Computed values

compound & space group & case & method & result & experiment \\
\hline
Pt$_2$CoFe$_9$ & P4/mmm & Fe-site Al (site 1 of 4), 1-in-18 replacement & DFT-PBEsol & a-axis lattice constant 4.013 Å; cell length c 8.989 Å; average nearest-neighbor distance at the 14-coordinate dopant site 2.663 Å; change in average atomic volume 0.179 % & - \\
Ru3Rh2Co5 & P3m1 & Au substituting for Co (site 3 of 5), 6.67% Au & DFT-r2SCAN & a-axis lattice constant 2.639 Å; cell length c 20.87 Å; average nearest-neighbor distance at the 12-coordinate dopant site 2.661 Å; change in average atomic volume 1.910 % & - \\
FeZr$_{10}$Sb$_5$ & C2 & Zr-site Sc (6-fold site), 1-in-20 replacement & DFT-PBEsol & a-axis lattice constant 12.33 Å; lattice constant b 11.05 Å; cell length c 5.455 Å; average nearest-neighbor distance at the 6-coordinate dopant site 2.840 Å; change in average atomic volume -0.114 % & - \\
Zn$_4$HgMgTe$_6$ & P3m1 & Zn-site Al (site 2 of 4), with 25% aluminum & DFT-r2SCAN & a-axis lattice constant 4.502 Å; cell length c 21.32 Å; average nearest-neighbor distance at the 4-coordinate dopant site 2.678 Å; change in average atomic volume 2.083 % & - \\
sodium thioarsenate & Pmn2$_1$ & - & DFT-HSE06 & a-axis lattice constant 8.589 Å; lattice constant b 7.408 Å; cell length c 6.841 Å; density 2.076 g/cm³; nearest-neighbor distance averaged over all atoms 2.372 Å; mean interatomic distance between arsenic and its 4 nearest neighbouring atoms 2.163 Å & - \\
scandium monotelluride & Fm$\bar{3}$m & - & DFT-r2SCAN & a-axis lattice constant 5.893 Å; density 5.601 g/cm³; nearest-neighbor distance averaged over all atoms 2.946 Å; mean interatomic distance between tellurium and its 6 nearest neighbouring atoms 2.946 Å & ScTe (hexagonal, P63/mmc): density = 5.65 g/cm³ (298 K) \\
BaAg2AlSe4 & I222 & - & DFT-r2SCAN & a-axis lattice constant 7.047 Å; lattice constant b 7.217 Å; cell length c 8.173 Å & - \\
SnPt$_2$Sc & P6$_3$/mmc & - & DFT-r2SCAN & a-axis lattice constant 4.447 Å; cell length c 8.708 Å & - \\